r2SCAN+rVV10 run on vacuum-separated Hf0.5Zr0.5O2 (110) slab containing 8 cation layers and constructed from the monoclinic structure (space group P21/c), alternating Hf/Zr layers, coverage of 1 NH3 per 38 Å² surface cell on each side (remark: not checked against measurements; sensitive to the arrangement of H) finished: separation of cation layers 7 and 8 (layer 1 at the face with the higher vacuum level) = 1.276 Å